PBEsol run on NaClF2 (space group C2/m) finished: total (electronic + ionic) dielectric constant = 7.3
r²SCAN run on Sr2SnO2SeS (space group Cm, no. 8), (100) plane strained biaxially by +0.5% finished: total (electronic + ionic) dielectric constant = 18.4
PBEsol run on Sn2OFBr (space group Cmme) finished: total (electronic + ionic) dielectric constant = 55.8
PBEsol run on titanium(IV) oxide-II, (001) plane strained biaxially by -1.5% finished: total (electronic + ionic) dielectric constant = 66.2; vs lab value: unstrained TiO2 (rutile, P42/mnm): static permittivity 85 (ceramic)